Calculated properties

formula & space group & functional & remark & result \\
\hline
Mn$_2$FeZn & P4/mmm, #123 & HSE06 & doubtful: it relaxed to a cell whose proportions differ from the given one's by over 8% & bulk modulus B 87 GPa \\
BaPtWO$_6$ & P312, #149 & LDA & doubtful: it includes the strain energy of another functional's geometry & formation energy per atom -2.18 eV/atom \\
Mg$_2$HgZnS$_4$ & P3m1, #156 & PET-OMat-S (machine-learned potential) & - & atomic volume 23.3 A^3/atom \\
BaSWO6 & P3 & MS0 & - & theoretical VBM–CBM gap 3.40 eV \\